| Crystal | Method | Remark | Result |
|---|---|---|---|
| Na<sub>3</sub>AgO<sub>2</sub>(011)/CuInS<sub>2</sub>(101) heterojunction | r²SCAN+rVV10 with HSE06 band edges | - | ΔE<sub>v</sub> (Na<sub>3</sub>AgO<sub>2</sub> relative to CuInS<sub>2</sub>) -0.475 eV; ΔE<sub>c</sub> (Na<sub>3</sub>AgO<sub>2</sub> relative to CuInS<sub>2</sub>) 0.631 eV |
| GaAs(110) grown on Sc<sub>4</sub>C<sub>3</sub>(110) | r²SCAN+rVV10 | - | smallest cross-interface atomic separation 1.97 Å |
| ScSi/Si(100) metal-semiconductor junction, with Te segregated at the interface | r²SCAN | - | interfacial energy 1.03 J m-2 |
| Y<sub>2</sub>SiO<sub>5</sub>(11-1) covered by Ca(100) | r²SCAN+rVV10 with HSE06 band edges | this method failed a lab check: a barrier's change between two metals on one substrate | n-SBH 1.17 eV; p-SBH 5.39 eV |
| MoSi<sub>2</sub>/BeTe(001) metal-semiconductor junction | r²SCAN with HSE06 band edges | this method failed a lab check: a barrier's change between two contacts on one III–V crystal; this method failed a lab check: a barrier's change between two nitrides or other such compounds on Si or Ge | n-SBH 2.16 eV; p-SBH 0.244 eV |
| AlPd on amorphous Al2O3 | r²SCAN | a learned potential made the glass | vacuum work function of the electrode cleaved from the insulator 4.37 eV; unrelaxed work of adhesion 1.57 J m-2 |
| SnSe<sub>2</sub>(0001)/TiO<sub>2</sub>(101) (I4<sub>1</sub>/amd) heterojunction | r²SCAN+rVV10 with HSE06 band edges | - | ΔE<sub>v</sub> (SnSe<sub>2</sub> relative to TiO<sub>2</sub>) 1.93 eV; ΔE<sub>c</sub> (SnSe<sub>2</sub> relative to TiO<sub>2</sub>) -0.396 eV |
| AgGaS<sub>2</sub>(101) covered by PtSn(10-10) | r²SCAN+rVV10 with HSE06 band edges | this method failed a lab check: a barrier's change between two metals on one substrate | n-SBH 1.20 eV; p-SBH 1.07 eV |